[r2SCAN] MgAl2TiN4 [#31]: density = 3.33 g/cm³, energy above competing phases = 75 meV/atom, cohesive energy = 5.61 eV/atom
[r2SCAN] Mg2TiO3 [#157]: density = 4.23 g/cm³, energy above competing phases = 110 meV/atom, cohesive energy = 5.58 eV/atom
[r2SCAN] CdPb [#109]: density = 9.38 g/cm³, energy above competing phases = 91 meV/atom, cohesive energy = 1.85 eV/atom, states at Fermi level = 0.38 per eV per atom
[r2SCAN+rVV10] TiSCl [#59]: density = 3.22 g/cm³, energy above competing phases = 31 meV/atom, cohesive energy = 4.89 eV/atom, states at Fermi level = 0.34 per eV per atom